Calculations on NaNbO3 (sodium niobium oxide) (Pna2_1) (+3% biaxial strain in the (001) plane) with LDA yield a unit-cell edge length a of 5.600 Å, a b-axis lattice constant of 5.521 Å and a density of 4.656 g cm⁻³. Experimentally, unstrained NaNbO3 (natroniobite) has a density of 4.4 g/cm³ (natural mineral, specific gravity).

Calculations on NaLaTa2O6 (P4/mmm) with PBEsol yield a unit-cell edge length a of 4.004 Å, a c-axis length of 7.970 Å, a density of 8.053 g cm⁻³, an avg. NN distance rNN of 2.153 Å, a minimum first-shell coordination distance d_min of Na of 2.832 Å and a longest Na bond length in the first coordination shell of 2.905 Å.

With PBEsol, we obtain for RbLaMoO5 (P4/nmm) (at 3 GPa) a unit-cell edge length a of 5.735 Å, a c-axis length of 7.852 Å, a density of 5.147 g cm⁻³, an avg. NN distance rNN of 2.045 Å and a mean Rb-site bond distance (CN = 4) of 2.879 Å.

With PBE, we obtain for WMo3 (R-3m) (+2.4% uniaxial strain along [1-100]) a unit-cell edge length a of 9.106 Å, a c-axis length of 2.725 Å, a density of 12.20 g cm⁻³, an avg. NN distance rNN of 2.725 Å, a minimum first-shell coordination distance d_min of W of 2.725 Å and a longest W bond length in the first coordination shell of 2.804 Å.